crystal	symmetry	system	functional	remark	result
bulk LaF3	P-3c1	etch reaction LaF3(s) + 3 Htfac(g) → La(tfac)3(g) + 3 HF(g) (tfac = trifluoroacetylacetonate)	ωB97M-V//r2SCAN+rVV10	only r2SCAN+rVV10 has a lab check's verdict	net reaction energy per atom removed 3.51 eV
Mg in place of Hf at the 180° domain wall on (010) in polar orthorhombic (Pca21) HfO2	-	with the tetragonal pattern kept and the polar layers in register, charge -2, defect at (0, 0, 0) of the non-polar parent's cell, one defect per 53 Å² of wall	HSE06 on r2SCAN+rVV10 geometries	not checked against measurements; uncorrected for its images' field, which can attract the wall	E_b to the domain wall (positive if attractive) 0.051 eV; magnitude of the defect energy difference between the two domains 0.000 eV
non-crystalline In–Ga–Zn oxide with [In]:[Ga]:[Zn] = 1:1:4	-	Zn atom (bonded to 4 O; 2.85 Å from the defect) at interstitial H (charge -1; as a hydroxyl; nearest metals Ga at 2.5 Å, Zn at 2.6 Å, Zn at 2.6 Å, Zn at 2.9 Å and Ga at 2.9 Å)	LAK on r2SCAN geometries	such values missed their lab check; a learned potential made the glass; it may ionize in a larger cell; metals trap two of the electrons, and in HSE06 such forms are almost never as stable as charge +1	zinc-67 quadrupolar coupling C_Q -10.4 MHz
tungsten mononitride (WN)	Pm-3m	substitutional In impurity at the W site (In_W), element-rich limits at μ_i = μ_i(pure element) or where a vacancy formation energy reaches zero, other compounds neglected	RPBE on r2SCAN geometries	not checked against measurements	defect formation energy of dissolved In, W-rich chemical potentials, bulk In reference 3.96 eV; defect formation energy of dissolved In, N-rich chemical potentials, bulk In reference 3.49 eV
(CH3)2NNH2 adsorbed on the Ir(111) surface with 1.9 preadsorbed Cp ligands per nm²	-	surface cell area 1.61 nm²	RPBE//rev-vdW-DF2	the same calculation in rev-vdW-DF2 missed its lab check on clean surfaces; the layer has a lower arrangement that the search missed; the clean surface's cell may differ in width	E_ads − E_ads(clean surface), positive if weaker 0.53 eV
fluorinated wurtzite ZnO(10-10), with 11.9 F per nm²	-	surface Zn atom (bonded to F and 2 O, and to Cl of the adsorbate; 1.0 Å below the adsorbate-free surface's top heavy atom) beside reacted BCl3 (split into BCl2 (on O) and Cl (on Zn)), coverage 0.75 per nm²	r2SCAN on r2SCAN+rVV10 geometries	the surface is metastable, as it has a lower form; other products may be lower	initial-state Bader charge of Zn (no core hole) 1.30 e; Bader charge on core-ionised Zn, counting the hole's positive charge 1.87 e
hexagonal boron nitride	-	complex formed by a substitutional Si impurity at the B site and a H interstitial (Si_B–H_i), at the measured lattice, charge +1, spin 1/2, about Cs symmetry, nucleus: N with 3 B at 1.45 to 1.46 Å, 2.84 Å from the atom with the most spin	r2SCAN on HSE06 geometries	this charge is never the stable one	¹⁴N quadrupole coupling constant e²qQ/h 0.23 MHz; atomic spin population (Voronoi partitioning) 0.101 electrons
Al-terminated θ-CuAl2(001) precovered with 2.2 hfac per nm², with AlH(CH3)2 adsorbed	-	1.83 nm² cell, hfac: hexafluoroacetylacetonate	RPBE//rev-vdW-DF2	the same calculation in rev-vdW-DF2 missed its lab check on clean surfaces; the layer rearranges into a lower form than its reference; the search may have missed a lower arrangement of the layer; the clean surface's cell may differ in width	E_ads − E_ads(clean surface), positive if weaker 0.63 eV
V-for-Ru substitution in amorphous Ru37Ta37N26	-	mean across local environments, one per site	RPBE on r2SCAN geometries	not checked against measurements; a learned potential made the glass; only 1 site gave a value; sites were chosen for an easy hop of the host's atom	defect-pair binding energy with a neighbouring V_Ru (positive: attractive, negative: repulsive) 0.46 eV; vacancy-hop activation energy relative to Ru self-diffusion (migration barrier difference minus binding energy) -0.96 eV
saddle point for the gas-phase MoCl4 + CH3CH2OH → Mo(CH3CH2O)Cl3 + HCl protonolysis reaction	-	on the triplet surface	ωB97X-D3(BJ)	-	magnitude of the imaginary vibrational frequency 800 cm-1; Hirshfeld charge of the first reactant fragment -0.10 e; sum of atomic spin populations over the first reactant 1.95
perovskite-phase BaZrO3 with Y occupying 1 of the Zr sites and F occupying 1 of the O sites in 8 formula units	-	Cm symmetry, lowest in energy of the configurations tested, zero-stress cell, axes a_pc ≤ b_pc ≤ c_pc, single domain at constant strain and 0 K	PBEsol	the same calculation in r2SCAN+rVV10 missed its lab check; the cell is polar, so this may be a frozen ferroelectric's response	average static dielectric constant 49.4; a-axis static dielectric constant 54.3; static dielectric constant along b 46.9; static permittivity parallel to the c axis 46.9
MoOF4* dissociation to MoOF3* + F* on CH3/Mo(110) with 7.1 CH3 species/nm²	-	surface cell area 1.12 nm²	harmonic transition-state theory on r2SCAN+rVV10//rev-vdW-DF2	the same calculation in rev-vdW-DF2 missed its lab check on clean surfaces' barriers; the barrier may be too high, as the path starts above the reactants' lowest state; the layer rearranges into a higher form than its reference, and a lower one may exist; any barrier to entering the layer is left out; may be too fast, as any rise to the separated fragments isn't counted	log10 of the reactive sticking coefficient at 300 °C, neglecting site blocking by the layer 0.0
amorphous AlOF	-	ligand transfer F* + SiBr4 → Br* + SiFBr3, which hands Br to a top Al atom (originally bonded to 4 F and 2 O), 1.39 nm² surface cell	rev-vdW-DF2//r2SCAN+rVV10	r2SCAN+rVV10 missed its lab check on barriers; a lower path may exist; one site of one small amorphous model; the barrier may be largely the molecule's release from another site; the starting site has a lower form	activation energy from the adsorbed state 1.42 eV; energy of the TS referenced to the separated reactants 0.86 eV; E_a,rev (from the adsorbed products) 0.68 eV
β-Si3N4 (10-10) surface without adsorbates	-	surface N atom (bonded to 2 Si, and to Ga of the adsorbate; level with the adsorbate-free surface's top heavy atom; one of 2 alike) beside reacted GaMe3 (split into CH3Ga (on N) and 2 × CH3 (on Si)), coverage = 0.76/nm2	r2SCAN on r2SCAN+rVV10 geometries	other products may be lower	initial-state Bader charge of N (no core hole) -2.10 e; Bader charge on core-ionised N, counting the hole's positive charge -1.61 e
Si diffusion along the Σ3 (110) twist grain boundary in bcc W	-	-	RPBE	the same calculation in r2SCAN missed its lab check	Q ∥ [1-12] (incl. any defect formation) 4.13 eV; Q ∥ [1-1-1] (incl. any defect formation) 4.13 eV; activation energy difference relative to bulk diffusion, along the easiest direction -0.56 eV; ΔQ + E_seg for the direction of lowest activation energy, with ΔQ = Q_gb − Q_bulk -0.87 eV
Al2SbAs	P-4m2	substitutional W impurity at the Al site (W_Al), atomically ordered alloy	DD-RSH-CAM	spin-orbit coupling matters here, and is left out; less sure for a partly filled d or f shell	(1+/0) level relative to the valence band maximum 0.74 eV; (1+/0) level's depth below the conduction band minimum 0.68 eV
V_Si near the SiO2/Si0.75Ge0.25(110) interface (Si0.75Ge0.25 pseudomorphic to Si)	-	Si0.75Ge0.25 side of interface 2, d = 8.5 Å, NN = 1 Ge + 3 Si	r2SCAN	one site in one model; a nearby site is lower; a lower state of another sort isn't counted; the same calculation in HSE06 missed its lab check	Hubbard U of the defect level, U_eff, with q = +1 as the middle charge state 0.16 eV; Hubbard U of the defect level, U_eff, with q = 0 as the middle charge state 0.64 eV; Hubbard U of the defect level, U_eff, with q = -1 as the middle charge state 0.39 eV; Hubbard U of the defect level, U_eff, with q = -2 as the middle charge state 0.34 eV
reaction Ru(C6H6)(chd)* → Ru(cyclo[CCHCHCHCHCH])(chd)* + H* on Al-terminated RuAl(100) precovered with 1.9 CH3CH(CH2)CH3 per nm²	-	1.61 nm² cell, chd: 1,3-cyclohexadiene	rev-vdW-DF2	this method missed its lab check on clean surfaces' barriers; the barrier may be too low, as DFT didn't follow the whole path; it binds differently on the clean surface	transition-state energy relative to that on the clean surface, both referenced to the gas phase -0.31 eV
N_3≡Mg configuration, Mg substituting for the dangling-bond Ga, near the interface of SiO2 on the polar Al0.25Ga0.75N faces	-	0.6 Å from interface 1 on the Al0.25Ga0.75N side, metal-face Al0.25Ga0.75N(0001) in contact with SiO2	TASK	one site in one model; shallow levels aren't counted	stable charge state across the Al0.25Ga0.75N band gap 0.00 e
non-crystalline In–Ga–Zn oxide with [In]:[Ga]:[Zn] = 3:2:1	-	In atom (with a share of the trapped electrons; neighbours O at 2.13, 2.13 and 2.18 Å; nearest metal Zn at 3.04 Å; 1.7 Å from the defect) at an O vacancy (charge 0; the missing O was bonded to 2 In, 1 Ga and 1 Zn; nearest metals In at 1.7 Å, Ga at 1.8 Å, Zn at 2.2 Å, In at 2.4 Å and In at 3.4 Å)	r2SCAN	a learned potential made the glass	n_s(defect) − n_s(no defect) within the same atom's sphere 0.14
α-Al2O3 with a hydroxylated (1-102) facet carrying terminal OH at 4.1 nm⁻² and bridged OH at 4.1 nm⁻²	-	C atom (in C2H6Al; bonded to 3 H and Al) of reacted AlMe3 (split into C2H6Al (on Al and O) and CH3 (on Al)), coverage = 0.82/nm2	HSE06 ΔSCF on r2SCAN+rVV10 geometries	not checked against measurements; other products may be lower	C 1s core-level shift (CLS) referenced to C coordinated by 3 H and Al in the free AlMe3 molecule -0.97 eV
cassiterite (tin dioxide)	-	complex formed by a substitutional F impurity at the O site and a substitutional N impurity at the O site (F_O–N_O), charge 0, C2v symmetry, local vibrational mode: the 2nd highest of 3	r2SCAN	may lie within the host's longitudinal optical band	fractional contribution of the defect's nitrogen atom to the kinetic energy of the mode 0.83; higher of the kinetic energy distribution (KED) fractions for the 2 tin atoms 1.99 Å from the defect's nitrogen 0.02; lower of the kinetic energy distribution (KED) fractions for the 2 tin atoms 1.99 Å from the defect's nitrogen 0.02; tilt of the defect N atom's oscillation direction away from the c-axis 1 degrees
a-GaZnO (Ga:Zn = 1:1)	-	Zn atom (with a share of the trapped electrons; neighbours O at 2.00, 2.08 and 2.24 Å; nearest metal Zn at 2.42 Å; 2.84 Å from the defect) at an O vacancy holding one H (charge -1; as H on metal; the missing O was bonded to 1 Ga and 2 Zn; nearest metals Ga at 1.7 Å, Zn at 2.0 Å, Zn at 2.3 Å, Zn at 2.8 Å and Ga at 3.6 Å)	HSE06 ΔSCF on r2SCAN geometries	not checked against measurements; a learned potential made the glass; it may ionize in a larger cell; metals trap two of the electrons; without the cell's charged background, about 0.2 eV higher per unit of positive charge	Zn 2p BE shift vs. mean Zn BE of the defect-free film -0.33 eV
CHCHCCHCHCHCCH adsorbate on Rh(100)	-	-	optB88-vdW//rev-vdW-DF2	the same calculation in rev-vdW-DF2 missed its lab check	reaction energy of formation from gaseous CH4 and gaseous H2 6.24 eV